## cubic gallium arsenide, antimony replacing gallium, charge +1, 1 unpaired electron
HSE06 (partly with r2SCAN force constants) + T-matrix results
remark: not checked against measurements; the defect's scattering is probably a little low; a weak resonance can come from the cell's size; leaves out scattering by the defect's spin or reorientation; from a small supercell, whose images affect the defect strongly
frequency of resonant phonon scattering: 1.4 THz

## zinc blende GeSi, gold replacing silicon, ordered model, charge -1
r2SCAN + T-matrix results
remark: not checked against measurements; rough, as its electronic state depends on the k-points; the real, disordered material conducts heat much less well; sensitive to a small gap between the defect's levels
frequency of resonant phonon scattering: 1.5 THz

## 4H-silicon carbide, calcium replacing silicon, 4H polytype, quasi-cubic (k) Si site, charge -2
PBEsol (partly with r2SCAN force constants) + T-matrix results
remark: not checked against measurements; the defect's scattering is probably a little low; a weak resonance can come from the cell's size; from a small supercell, whose images affect the defect strongly
frequency of resonant phonon scattering: 4.6 THz

## silicon-I, carbon interstitial, neutral
HSE06 (partly with r2SCAN force constants) + T-matrix results
remark: not checked against measurements; rough, as its electronic state depends on the k-points; rough, as an atom is too loosely held to be harmonic
frequency of resonant phonon scattering: 2.6 THz